Simulation summary

At the r²SCAN+rVV10 level, a free-standing (011) film of 8 cation layers cut from monoclinic (P21/c) HfO2 (2×1 cell, bare) (remark: not checked against measurements) shows a specific surface energy (mean of both faces) of 1.98 J/m², a ΔE vs. bulk monoclinic (P21/c) of 576.8 meV per cation and an absolute vacuum-level difference between the two surfaces of 0.00 eV. According to r²SCAN+rVV10, a freestanding (001)-oriented ZrO$_{2}$ thin film 6 cation layers thick, cut from the ferroelectric orthorhombic Pca2_1 phase (polar axis c, in-plane lattice relaxed, with areas as cut, with 1 × (OH⁻ added on the positive face and H⁺ added on the negative face) per 27 Å² cell) (remark: not checked against measurements) has a specific surface energy (mean of both faces, relative to the crystal and free H2O at 0 K) of 1.38 J/m², a formation energy relative to monoclinic P21/c bulk and gas-phase H$_{2}$O at 0 K of 416.6 meV per cation and an energy of the uncleaved crystal above the bulk monoclinic phase (space group P21/c) of 34.8 meV per cation. At the r²SCAN+rVV10 level, a free-standing ($\bar{1}$11) slab of monoclinic (P21/c) Hf$_{0.5}$Zr$_{0.5}$O$_{2}$ with 2 cation layers (interleaved Hf and Zr atomic planes, adsorbate-free) (remark: not checked against measurements) shows a specific surface energy (mean of both faces) of 1.38 J/m², a ΔE vs. bulk monoclinic (P21/c) of 949.7 meV per cation and an absolute vacuum-level difference between the two surfaces of 0.05 eV.